Simulation summary

formula	symmetry	case	theory	remark	result
tetragonal TaVRh₆	P4/mmm	titanium on the tantalum site (Ti_Ta), substitution level 1/4	hybrid DFT (HSE06)	-	energy of substitution -0.20 eV
tetragonal Fe₇Co	I4/mmm	(1 0 0) surface plane, slab thickness = 9.9 Å	DFT (r2SCAN)	doubtful	spin polarization P close to the Fermi level -55.96 %